DFT results

HSEsol predicts that Cs2Pd2Se5 (Fmmm) has a heat of formation of -0.72 eV atom⁻¹.
DFT (PBE) predicts that FeVO4·H2O (P-1) has a heat of formation of -1.59 eV atom⁻¹.